DFT results

r2SCAN+rVV10 gives tetragonal (P42/nmc) ZrO<sub>2</sub> with Se on 3.12% of the anion sites (fully relaxed Zr<sub>32</sub>O<sub>62</sub>Se<sub>2</sub> supercell) (remark: the tetragonal cell is distorted, and is tetragonal only on average) a mean q<sub>B</sub>(Zr) of 2.66 e, a mean q<sub>B</sub>(O) of -1.34 e and a mean q<sub>B</sub>(Se) of -1.01 e. r2SCAN+rVV10 gives the antipolar Pbca phase of ZrO<sub>2</sub> with uncompensated oxygen vacancies at 1.56% of the oxygen sites (sharing the in-plane lattice of the polar phase's (111) film at 0% biaxial strain, in the orientation where its own energy is lowest, Zr<sub>32</sub>O<sub>63</sub> computational cell) a mean q<sub>B</sub>(Zr) of 2.65 e and a mean q<sub>B</sub>(O) of -1.35 e.